First-principles data

According to r²SCAN, Ag2Al2Se3Te (space group #5) has a shortest distance from Al to its first shell of neighbours of 2.404 Å and a longest distance from Al to its first shell of neighbours of 2.608 Å.

At the HSE level, ZnGaAlS2O2 (space group #5) shows a shortest distance from Al to its first shell of neighbours of 1.776 Å and a longest distance from Al to its first shell of neighbours of 1.776 Å.

According to r²SCAN, Sr2Au4ZnAgAl4 (space group #12) has a shortest distance from Al to its first shell of neighbours of 2.536 Å and a longest distance from Al to its first shell of neighbours of 2.848 Å.